Calculated properties

formula & symmetry & system & method & remark & substitution energy [eV] \\
\hline
Hf₃S₅Se₅Ta₂ & P3m1, No. 156 & I on the S site (site 1 of 5), sublattice concentration 1/15 & r2SCAN+D3(BJ) & - & 0.5 \\
cubic titanium(IV) sulfide & Fd3̄m, No. 227 & Ge on the Ti site, sublattice concentration 1/16 & rVV10 & doubtful: it includes the strain energy of another functional's geometry & 3.9 \\
SnTe₈TiZr₂ & P2/m, No. 10 & I on the Te site (next to 1 Sn, 1 Ti and 1 Zr), sublattice concentration 1/16 & TM & doubtful: it includes the strain energy of another functional's geometry & -0.7 \\
Zr2Si & I4/mcm & Ni substituting for Si, 1 in 8 & r2SCAN & - & 2.1 \\
Sr2PtNSb & P4/mmm & Y substituting for Sr, 1 in 12 & r2SCAN & - & -0.1 \\
Mo₆Ta₂Ti & P3̄1m, No. 162 & Ag on the Mo site, sublattice concentration 1/18 & PBEsol & - & 2.1 \\
CuIn₄Pt₂ & R3̄m, No. 166 & Ag on the Pt site, sublattice concentration 1/8 & optB88-vdW & doubtful: it includes the strain energy of another functional's geometry & 1.2 \\
ZrNi2Ge3 & I4/mmm & As substituting for Ge (5-fold site), 1 in 12 & r2SCAN & - & -0.4 \\